Calculated properties

Q: What does r2SCAN meta-GGA give for the Ag-In-Bi compound AgInBi (F-43m)?
A: The mean density of states in a window of roughly ±0.4 eV centred on E_F is 0.514 states/eV per atom.

Task: estimate the r2SCAN meta-GGA result for Al substituting for In in ScPt6In (P4/mmm) (1 in 4).
Answer: mean density of states in a window of roughly ±0.4 eV centred on E_F 0.574 states/eV per atom

Task: estimate the DFT (PBEsol) result for the (001) facet of scheelite-type TcCsO4 (13.9-Å-thick slab).
Answer: surface energy σ 0.11 J/m2

Q: What does rVV10 give for lithium palladium bromide (Li2PdBr6) (P-31m)?
A: The E_form is -1.11 eV/atom.

Q: What does HSE06 hybrid DFT give for Zn2Cd3S2Se3 (R3m)?
A: The calculated maximum bandgap in the neighbourhood of the Fermi energy is 1.624 eV and the calculated energy gap between occupied and unoccupied states is 1.624 eV.

Q: What does r2SCAN meta-GGA give for the (010) facet of Ag2GeTe3 (Cmc21) (11.4-Å-thick slab)?
A: The electron affinity χ is 4.64 eV.

Q: What does HSE06 hybrid DFT give for Al_Co in CoLi2GeS4 (Pc) (1 in every 4 substituted)?
A: The calculated energy gap between occupied and unoccupied states is 1.187 eV, the net spin magnetisation per cell is 8 μB and the largest single-site spin moment (m_max) is 2.578 μB.

Q: What does DFT (PBEsol) give for a thin (110)-oriented layer of iridium cobalt germanide (Ir2CoGe4) (≈10-Å-thick layer with the outermost Ge substituted by Si, indices in the ordered crystal's lattice basis)?
A: The average nearest-neighbor distance is 2.299 angstrom, the vertical height h between the lowest and highest atoms is 8.602 angstrom and the minimum distance d_min from a substitution site to any atom in the rest of the slab is 2.187 angstrom.

Q: What does AM05 give for neutral Mo_Ni in Mo-Ru-Ni compound MoRu2Ni (P4/mmm) (32-site supercell, all Δμ = 0 relative to the elemental phases) (remark: doubtful: it includes the strain energy of another functional's geometry)?
A: The E_f is 0.55 eV.

Q: What does r²SCAN-L give for yttrium nickel zinc silicide (YNiZnSi2) (I-4m2)?
A: The mean density of states in a window of roughly ±0.2 eV centred on E_F is 0.229 states/eV per atom.

Q: What does HSE06 hybrid DFT give for BiNi2SbAs2 (P21) (remark: doubtful: it includes the strain energy of another functional's geometry)?
A: The E_form is -0.20 eV/atom.

Q: What does HSE06 hybrid DFT give for Sn2Ge5Si9 (P1)?
A: The calculated maximum bandgap in the neighbourhood of the Fermi energy is 0.728 eV and the calculated energy gap between occupied and unoccupied states is 0.728 eV.

Task: estimate the HSE06 hybrid DFT result for TaPd11Sn4 (Amm2) (close pair) (remark: doubtful: it includes the strain energy of another functional's geometry).
Answer: energy of the pair relative to the two isolated defects -0.303 eV

Q: What does r2SCAN meta-GGA give for the (11-20) facet of cesium cadmium bismuth bromide (CsCdBiBr6) (P312) (10.9-Å-thick slab)?
A: The electron affinity χ is 3.65 eV.

Q: What does r2SCAN meta-GGA give for the Ru-Pt compound Ru6Pt (C2/m)?
A: The mean density of states in a window of roughly ±0.4 eV centred on E_F is 0.993 states/eV per atom.

Q: What does r2SCAN meta-GGA give for a neutral Pt-on-P antisite in BaPt2P (I41/amd) (32-atom cell)?
A: The mean density of states in a window of roughly ±0.4 eV centred on E_F is 0.312 states/eV per atom.

Q: What does r²SCAN+SOC give for the (0001) facet of calcium indium nitride (Ca3InN3) (P63/m) (10.0-Å-thick slab)?
A: The ionization potential is 4.11 eV.

Task: estimate the HSE06 hybrid DFT result for Ag2NaPS4 (I-42m).
Answer: CBM effective mass 0.27 m_e

Task: estimate the DFT (PBEsol) result for the (110) facet of Cr-Rh compound CrRh4 (I4/m) (8.4-Å-thick slab).
Answer: mean density of states in a window of roughly ±0.2 eV centred on E_F 1.516 states/eV per atom, spin polarization around the Fermi energy 18.90 % and largest single-site spin moment (m_max) 1.471 μB

Task: estimate the r2SCAN meta-GGA result for the (11-20) facet of Mg-Zn compound Mg5Zn (P-6m2) (9.4-Å-thick slab).
Answer: average nearest-neighbor distance 2.890 angstrom, slab thickness between the outermost nuclei 7.890 angstrom and shortest interatomic distance 2.547 angstrom

Q: What does HSE06+D3 give for a sheet of WMoSSe3 (Pmc21) (1 layer) (remark: doubtful)?
A: The electron affinity χ is 3.73 eV.

Q: What does r2SCAN meta-GGA give for the (10-10) surface of PtNi5 (P-3m1) (4.4 Å film)?
A: The vacuum work function is 4.74 eV.

Task: estimate the r2SCAN meta-GGA result for Zn_Au (next to 9 Au and 1 In) in Au-In compound Au5In (P4/mmm) (1 in every 20 substituted).
Answer: mean density of states in a window of roughly ±0.4 eV centred on E_F 0.326 states/eV per atom

Task: estimate the HSE06 hybrid DFT result for LaZnSi (P-6m2) (remark: doubtful: it includes the strain energy of another functional's geometry).
Answer: E_form -0.71 eV/atom